Crystal & Space group & System & Theory & Remark & Result \\
\hline
α-cristobalite SiO2(101) with 4.9 single silanols per nm² & - & band of the Si-O stretch of OH bonded to Hf and Si (mixed with the torsion of OH bonded to Si; 2 modes per cell) at the reacting site before the step Hf-O-H* + GaMe3 → Hf-O-GaMe2* + CH4 (earlier: HfCl4 binds at O-H and loses Cl as HCl, then H2O replaces the grafted group's Cl with OH, releasing HCl (three times)), 1.6 nm² cell & GGA-PBEsol & - & average length of the stretching bonds 1.679 Å \\
4H-SiC & - & S-vacancy pair (S$_{\mathrm{C}}$–V$_{\mathrm{Si}}$), 4H polytype, charge +1, spin 3/2, on the hexagonal site of Si and the quasi-cubic site of C, about Cs symmetry, nucleus: Si with 4 C at 1.85 to 1.90 Å, 1.85 Å from the atom with the most spin, mean of 2 alike & HSE06 & a state with opposed spins is lower; the ground state is unsure & N↑ − N↓ in the atom's Voronoi cell 0.012 electrons; s-projected spin magnetization within the atom's PAW sphere -0.004 electrons; p-orbital spin population in the atom's PAW sphere -0.008 electrons; atomic d spin population ρ$_{d}$ (PAW sphere) 0.011 electrons \\
hydroxyl-terminated α-Al$_{2}$O$_{3}$(0001) at a bridging OH coverage of 15.3 nm⁻² & - & Al atom (in CH3AlClO3; bonded to C and Cl, and to 3 O of the surface) of the adsorbed product of the step O-AlMeCl* + O3 → O-AlCl(CH2-OOOH)* (earlier: AlMe2Cl monomer binds at O-H and loses Me as CH4), adsorbed at an areal density of 0.73/nm² & HSE06 ΔSCF on r2SCAN+rVV10 geometries & not checked against measurements; the product may have lower forms & Al 2p3/2 core-electron binding energy shift (ΔCEBE) relative to Al attached to 2 C and Cl in an isolated (CH3)2AlCl molecule -2.46 eV \\
deposition of solid Mo by Mo(PF$_{3}$)$_{6}$(g) + O$_{2}$(g) → Mo(s) + 2 POF$_{3}$(g) + 4 PF$_{3}$(g) & - & - & ωB97M-V with measured sublimation enthalpies & this method missed its lab check & enthalpy of reaction at 298 K -3.55 eV \\
ordered In$_{0.75}$Al$_{0.25}$As & No. 215 & Bi substituting for Al, alloy with ordered site occupancies & HSE06 & - & Bi–As nearest-neighbour bond length for charge +2 2.70 Å; off-center distance of the Bi dopant, charge state +2 0.00 Å; Bi–As nearest-neighbour bond length for charge 0 2.81 Å; off-center distance of the Bi dopant, charge state 0 0.01 Å \\
BSG dielectric containing four boron atoms per 15 silicon atoms (represented by Si$_{30}$B$_{8}$O$_{72}$) & - & reaction B-O + H2 → B-H + H-O of one molecule with one B-O bond, at a single typical bond 1.37 Å long, where the attacked boron has 3 B–O bonds and the leaving oxygen has 1 O–B and 1 O–Si bonds 118° apart & r2SCAN+rVV10 & not checked against measurements; the glass is a bond-switching model & pre-reactive complex energy relative to the separated reactants (free molecule and empty glass) 0.54 eV \\
gas-phase ligand-exchange reaction Nb(CH$_{3}$)$_{3}$Cl$_{2}$ + BH$_{3}$ → NbH(CH$_{3}$)$_{2}$Cl$_{2}$ + BH$_{2}$CH$_{3}$ & - & - & ωB97X-D3(BJ) & - & d(Nb–H) of the new bond in the first product 1.72 Å; Nb–H Mayer bond order in the first product (new bond) 0.97; first product's Hirshfeld charge on niobium 0.74 e; interatomic distance R(B-C) of the newly created bond in the second product 1.56 Å; Mayer bond order (MBO) of the newly formed B–C bond in the second product 1.16; Hirshfeld charge of the boron atom in the second product 0.18 e \\
amorphous Ga-Zn oxide (Ga:Zn = 1:1) & - & O atom (bonded to 2 Ga and 1 Zn; 2.83 Å from the defect) at an O vacancy holding one H (charge +1; as H on metal; the missing O was bonded to 2 Ga and 1 Zn; nearest metals Ga at 1.8 Å, Zn at 2.0 Å, Ga at 2.8 Å, Ga at 3.5 Å and Ga at 3.6 Å) & r²SCAN & not checked against measurements; a learned potential made the glass; without the cell's charged background, about 0.2 eV higher per unit of positive charge; with the core hole its sign may differ & O 1s binding energy shift without final-state effects, relative to the O average in the defect-free film -0.06 eV; O 1s BE shift (initial state only, same atom, defective minus pristine) 0.08 eV \\
cubic Y2O3 & Ia-3 & Ge on Y's site next to interstitial O, charge +2, spin 1/2, on the Y site with 6 O at a mean 2.28 Å, about C1 symmetry, nucleus: Ge with 5 O at 1.80 to 1.97 Å, part of the defect, 3.09 Å from the atom with the most spin & HSE06 & the isotropic part lacks core polarization & principal HFCC A(⁷³Ge), smallest in magnitude 1.05 MHz; ⁷³Ge principal hyperfine coupling constant of intermediate magnitude 1.19 MHz; germanium-73 hyperfine interaction along the principal axis of strongest coupling 1.27 MHz \\
clean Ni(111) & - & reaction Ti(NMe2)4 → Ti(NMe2)3* + NMe2* (dissociative adsorption), slab model with a 0.83 nm² lateral cell & r2SCAN+rVV10 & - & zero-point vibrational contribution to ΔE$_{ads}$ in the pre-reaction state 0.00 eV; change in zero-point energy from the separated reactants to the product 0.01 eV \\
amorphous indium gallium zinc oxide with an atomic ratio of In:Ga:Zn = 1:2:1 & - & Ga atom (bonded to 4 O; 2.86 Å from the defect) at interstitial H (charge +1; as a hydroxyl; nearest metals Ga at 2.3 Å, Ga at 2.4 Å, In at 2.8 Å, Ga at 2.9 Å and In at 3.0 Å) & LAK on r2SCAN geometries & such values missed their lab check; a learned potential made the glass; includes a lasting rearrangement of the glass & ⁷¹Ga NMR quadrupolar coupling parameter C_Q -14.7 MHz \\
amorphous InGaZnO4 (cooled at 3 K/ps) & - & O atom (neighbours Zn at 2.06 Å (which has 4 O), In at 2.11 Å (6 O), In at 2.23 Å (6 O), In at 2.29 Å (6 O)), defect-free, quenched sample 8, 1 eV broadening, energy scale calibrated to ZnO's measured peak & LAK with a full core hole on r2SCAN geometries & such values missed their lab check; a learned potential made the glass & X-ray absorption onset E$_{onset}$ at the O K edge (0.25 Mb criterion) 531.29 eV; center of mass of the O K-edge XAS spectrum between 528 and 548 eV 538.10 eV; O K-edge NEXAFS peak position (1st of 4) 532.7 eV; energy position of oxygen K-edge XANES peak 2 of 4 536.9 eV; O K-edge XANES peak position (peak 3 of 4) 538.8 eV; O K-edge XAS peak position (4th of 4 peaks) 545.4 eV \\
amorphous In-Ga oxide (In:Ga = 2:1) & - & O atom (neighbours In at 2.05 Å (which has 5 O), In at 2.06 Å (5 O), In at 2.16 Å (6 O); 2.6 Å from the defect) at an O vacancy (charge +2; the missing O was bonded to 4 In; nearest metals In at 2.3 Å, In at 2.4 Å, In at 2.5 Å, In at 2.8 Å and In at 3.0 Å), 1 eV broadening, energy scale calibrated to ZnO's measured peak & LAK with a full core hole on r2SCAN geometries & such values missed their lab check; a learned potential made the glass & X-ray absorption onset E$_{onset}$ at the O K edge (0.25 Mb criterion) 531.09 eV; center of mass of the O K-edge XAS spectrum between 528 and 548 eV 538.38 eV; O K-edge NEXAFS peak position (1st of 4) 532.1 eV; energy position of oxygen K-edge XANES peak 2 of 4 536.2 eV; O K-edge XANES peak position (peak 3 of 4) 538.1 eV; O K-edge XAS peak position (4th of 4 peaks) 545.1 eV \\
the intermediate in the aqueous cleavage of the Si-O bond of SiH2(SiH3)-OH (a cluster model of silicon) by OH⁻ & - & 3 further explicit waters, etchant at 1 mol/L, associative path; at this point: adduct & B3LYP-D4/C-PCM & - & silicon–oxygen separation along the bond to the leaving group 1.849 Å \\
Si & - & Pt-Sb pair (Pt$_{\mathrm{Si}}$–Sb$_{\mathrm{Si}}$), charge -1, atom: Si with 1 Pt at 2.31 Å and 3 Si at 2.32 to 2.33 Å, 2.3 Å from the defect & r2SCAN ΔSCF & such values missed their lab check; the ground state's spin is unsure; one k-point can split like atoms by about 0.3 eV; the frozen core may make Si's shifts 10 to 20% too large & Si 2p XPS chemical shift relative to the defect-free host -1.04 eV; initial-state contribution to the Si 2p core-level shift relative to the perfect crystal -1.00 eV; final-state term of the Si 2p CLS (referenced to the defect-free bulk) -0.04 eV \\
beta-Si$_{3}$N$_{4}$ (0001) (clean surface) & - & C atom (bonded to H and C, and to Si of the surface) of intact adsorbed dicobalt hexacarbonyl tert-butylacetylene, adsorbed at an areal density of 0.67/nm² & r2SCAN+rVV10 & the surface is metastable, as it has a lower form; partly dissociated, with a bond stretched by over 18%; at best metastable, as a reacted form is lower; a bond of the surface opens & bond length d(C-H) 1.09 Å; d(C–C) 1.35 Å; C–Si bond length to the surface 1.80 Å; vertical offset Δz from the highest non-H atom of the pre-adsorption surface 1.4 Å \\
gas-phase ion-pair formation e⁻ + InCl3(NCMe) → InCl2(NCMe)⁺ + Cl⁻ + e⁻ & - & NCMe: acetonitrile & CCSD(T)//ωB97X-D3(BJ) & not checked against measurements & thermochemical threshold E$_{th}$(0 K) 7.15 eV \\
Ta$_{2}$C & No. 164 & Os substituting for C & r²SCAN & not checked against measurements & Os impurity formation energy, referenced to bulk Os and diamond 7.82 eV \\
Cu & No. 225 & random distribution of Br on the Cu sublattice, 2.9 defects per 100 lattice sites & GGA-PBEsol & - & typical Br–Br NN distance 3.76 Å; typical nearest-neighbor distance from Br to Cu 2.52 Å; typical Cu–Cu NN distance 2.48 Å \\
a-SiBCN containing 8 at.% H (Si$_{28}$B$_{24}$N$_{54}$C$_{8}$H$_{10}$ cell) & - & reaction Si-C + CH3OH → Si-OCH3 + H-C of one molecule with one Si-C bond, single typical site: bond length 1.81 Å, Si under attack with 2 N and 2 C neighbors, departing C with 2 B and 2 Si neighbors and angles to the bond of 81°, 104° and 132° & PBE0-D3(BJ) on r2SCAN+rVV10 geometries & the same calculation in r2SCAN+rVV10 missed its lab check on reaction energies; the glass is a bond-switching model; other bonds change too; this glass's gap and easiest reactions may be those of defects; the attacked bond doesn't fully break & ΔE$_{r}$ with respect to the isolated gas molecule and the empty glass host (exothermic if < 0) 1.90 eV \\
clean (110)-oriented RuAl surface & - & surface Ru atom (bonded to 6 Al and 4 Ru, and to C of the adsorbate; 0.1 Å above the adsorbate-free surface's top heavy atom; one of 4 alike) beside intact adsorbed MgCp2, adsorbed at an areal density of 1.00/nm² & r2SCAN+rVV10 & partly dissociated, with a bond stretched by over 18%; at best metastable, as a reacted form is lower & minimum bond distance r$_{min}$(Ru–Al) 2.56 Å; d$_{max}$(Ru–Al) 2.64 Å; shortest Ru–Ru bond 2.83 Å; longest Ru–Ru bond length 3.12 Å; Ru(surface)-C(adsorbate) bond distance 2.43 Å \\
organosilicate glass (SiCOH) with one methyl group to each Si (modelled as Si22C22O33H66) & - & reaction Si-O + H2S → Si-SH + H-O of one molecule with one Si-O bond, at one 1.62 Å bond picked as typical, with the attacked Si bonded to 3 O and 1 C, and the leaving O to 2 Si at an angle of 148° to the bond & r2SCAN on r2SCAN+rVV10 geometries & not checked against measurements; the glass is a bond-switching model & pre-reactive complex energy relative to the separated reactants (free molecule and empty glass) -0.15 eV \\
GaAs (F-43m) at a substitutional Ca doping level of 6.9×10²⁰ cm⁻³ (Ga-site dopant fraction x = 3.12%) & - & neutral dopants in a periodic supercell, undoped r2SCAN lattice parameters, without SOC & LAK on r2SCAN geometries & the same calculation in HSE06 missed its lab check & calculated ΔE$_{g}$ on doping (host-like band edges) -0.036 eV \\
tetragonal (P4mm) BaTiO$_{3}$(001) sandwiched between short-circuited Pt(001) electrodes & - & 17 cation planes thick, ending in BaO, fcc Pt strained to fit the film, abrupt single-domain model, with La in place of all the outermost cations at its top interface, polarized away from the top interface, reached by spontaneous reversal from the opposite polarity, at the interface that the polarization points away from & r2SCAN+rVV10 & not checked against measurements & vertical distance between the outermost film cations and the electrode's surface plane 2.70 Å; electrode rumpling (first atomic layer) 0.00 Å; Q$_{Bader}$/A of the electrode's nearer half -2.49 e/nm²; average Bader charge of the film's outermost O atoms -1.27 e; signed distance from the film's outermost cation plane to its outermost oxygen atom (outward positive) 0.04 Å \\